DFT results

ordered Sn₀.₃₇₅Ge₀.₅Si₀.₁₂₅ [P4̄3m, #215] (temperature: 300, mass of: Si, mass: 118.7) was studied in Boltzmann equation in r2SCAN+rVV10, with Si's mass set to 118.7, where its directionally averaged κL at 300 K from the r2SCAN phonon BTE with one element's mass altered equals 32.04 W/mK, its lattice thermal conductivity along the most conductive direction at 300 K (BTE, r2SCAN, atomic mass of one element changed) equals 32.04 W/mK, its κ_lat along the lowest-conductivity axis (T = 300 K, BTE, r²SCAN, mass of one atomic species changed) equals 32.04 W/mK, its lattice thermal conductivity anisotropy κ_max/κ_min at 300 K with one element's mass changed (BTE, r2SCAN) equals 1.00, its isotopically pure average lattice thermal conductivity at 300 K (r2SCAN, BTE, one element's mass changed) equals 34.55 W/mK and its mean fractional linewidth ⟨Γ/ω⟩ at T = 300 K from the phonon BTE (r2SCAN, one element assigned a different mass) equals 0.46 %.

Ga₂MgSi₂As₄ [C2/m, #12] (temperature: 300, mass of: Ga, mass: 27.0) was studied in Boltzmann equation in r2SCAN+rVV10, with Ga's mass set to 27, where its directionally averaged κL at 300 K from the r2SCAN phonon BTE with one element's mass altered equals 6.67 W/mK, its lattice thermal conductivity along the most conductive direction at 300 K (BTE, r2SCAN, atomic mass of one element changed) equals 8.39 W/mK, its κ_lat along the lowest-conductivity axis (T = 300 K, BTE, r²SCAN, mass of one atomic species changed) equals 3.47 W/mK, its lattice thermal conductivity anisotropy κ_max/κ_min at 300 K with one element's mass changed (BTE, r2SCAN) equals 2.42, its isotopically pure average lattice thermal conductivity at 300 K (r2SCAN, BTE, one element's mass changed) equals 6.74 W/mK and its mean fractional linewidth ⟨Γ/ω⟩ at T = 300 K from the phonon BTE (r2SCAN, one element assigned a different mass) equals 1.41 %.

BeZnO₂ [I4̄2d, #122] (temperature: 300, mass of: Be, mass: 65.4) was studied in Boltzmann equation in r2SCAN, with Be's mass set to 65.4, where its directionally averaged κL at 300 K from the r2SCAN phonon BTE with one element's mass altered equals 29.82 W/mK, its lattice thermal conductivity along the most conductive direction at 300 K (BTE, r2SCAN, atomic mass of one element changed) equals 31.73 W/mK, its κ_lat along the lowest-conductivity axis (T = 300 K, BTE, r²SCAN, mass of one atomic species changed) equals 26.00 W/mK, its lattice thermal conductivity anisotropy κ_max/κ_min at 300 K with one element's mass changed (BTE, r2SCAN) equals 1.22, its isotopically pure average lattice thermal conductivity at 300 K (r2SCAN, BTE, one element's mass changed) equals 31.11 W/mK and its mean fractional linewidth ⟨Γ/ω⟩ at T = 300 K from the phonon BTE (r2SCAN, one element assigned a different mass) equals 1.21 %.

Within Boltzmann equation in r2SCAN, with Sn's mass set to 28.1, SnHfO₄ [Cmmm, #65] (temperature: 300, mass of: Sn, mass: 28.1) is found to have a directionally averaged κL at 300 K from the r2SCAN phonon BTE with one element's mass altered of 35.12 W/mK, a lattice thermal conductivity along the most conductive direction at 300 K (BTE, r2SCAN, atomic mass of one element changed) of 52.36 W/mK, a κ_lat along the lowest-conductivity axis (T = 300 K, BTE, r²SCAN, mass of one atomic species changed) of 25.33 W/mK, a lattice thermal conductivity anisotropy κ_max/κ_min at 300 K with one element's mass changed (BTE, r2SCAN) of 2.07, an isotopically pure average lattice thermal conductivity at 300 K (r2SCAN, BTE, one element's mass changed) of 35.58 W/mK and a mean fractional linewidth ⟨Γ/ω⟩ at T = 300 K from the phonon BTE (r2SCAN, one element assigned a different mass) of 0.96 %.

PdPtS2 [Pmmm] (temperature: 300, mass of: Pd, mass: 195.1) was studied in Boltzmann equation in r2SCAN, with Pd's mass set to 195.1, where its directionally averaged κL at 300 K from the r2SCAN phonon BTE with one element's mass altered equals 46.76 W/mK, its lattice thermal conductivity along the most conductive direction at 300 K (BTE, r2SCAN, atomic mass of one element changed) equals 58.55 W/mK, its κ_lat along the lowest-conductivity axis (T = 300 K, BTE, r²SCAN, mass of one atomic species changed) equals 40.46 W/mK, its lattice thermal conductivity anisotropy κ_max/κ_min at 300 K with one element's mass changed (BTE, r2SCAN) equals 1.45, its isotopically pure average lattice thermal conductivity at 300 K (r2SCAN, BTE, one element's mass changed) equals 52.67 W/mK and its mean fractional linewidth ⟨Γ/ω⟩ at T = 300 K from the phonon BTE (r2SCAN, one element assigned a different mass) equals 0.28 %.

Within Boltzmann equation in r2SCAN, with Zn's mass set to 24.3, Be₂ZnMgS₄ [I4̄, #82] (temperature: 300, grain: 20, mass of: Zn, mass: 24.3) is found to have a directionally averaged κL at 300 K from the r2SCAN phonon BTE with one element's mass altered of 28.56 W/mK, a lattice thermal conductivity along the most conductive direction at 300 K (BTE, r2SCAN, atomic mass of one element changed) of 29.58 W/mK, a κ_lat along the lowest-conductivity axis (T = 300 K, BTE, r²SCAN, mass of one atomic species changed) of 26.52 W/mK, a lattice thermal conductivity anisotropy κ_max/κ_min at 300 K with one element's mass changed (BTE, r2SCAN) of 1.12, an isotopically pure average lattice thermal conductivity at 300 K (r2SCAN, BTE, one element's mass changed) of 29.59 W/mK and a mean fractional linewidth ⟨Γ/ω⟩ at T = 300 K from the phonon BTE (r2SCAN, one element assigned a different mass) of 0.57 %.

Within Boltzmann equation in r2SCAN, with Nb's mass set to 180.9, NbBO4 [I41/amd] (temperature: 300, mass of: Nb, mass: 180.9) is found to have a directionally averaged κL at 300 K from the r2SCAN phonon BTE with one element's mass altered of 37.26 W/mK, a lattice thermal conductivity along the most conductive direction at 300 K (BTE, r2SCAN, atomic mass of one element changed) of 43.15 W/mK, a κ_lat along the lowest-conductivity axis (T = 300 K, BTE, r²SCAN, mass of one atomic species changed) of 34.32 W/mK, a lattice thermal conductivity anisotropy κ_max/κ_min at 300 K with one element's mass changed (BTE, r2SCAN) of 1.26, an isotopically pure average lattice thermal conductivity at 300 K (r2SCAN, BTE, one element's mass changed) of 37.40 W/mK and a mean fractional linewidth ⟨Γ/ω⟩ at T = 300 K from the phonon BTE (r2SCAN, one element assigned a different mass) of 0.67 %.

Within Boltzmann equation in r2SCAN, with Os's mass set to 101.1, BeOsYB [Pna2₁, #33] (temperature: 300, mass of: Os, mass: 101.1) is found to have a directionally averaged κL at 300 K from the r2SCAN phonon BTE with one element's mass altered of 22.93 W/mK, a lattice thermal conductivity along the most conductive direction at 300 K (BTE, r2SCAN, atomic mass of one element changed) of 24.44 W/mK, a κ_lat along the lowest-conductivity axis (T = 300 K, BTE, r²SCAN, mass of one atomic species changed) of 21.42 W/mK, a lattice thermal conductivity anisotropy κ_max/κ_min at 300 K with one element's mass changed (BTE, r2SCAN) of 1.14, an isotopically pure average lattice thermal conductivity at 300 K (r2SCAN, BTE, one element's mass changed) of 23.26 W/mK and a mean fractional linewidth ⟨Γ/ω⟩ at T = 300 K from the phonon BTE (r2SCAN, one element assigned a different mass) of 0.55 %.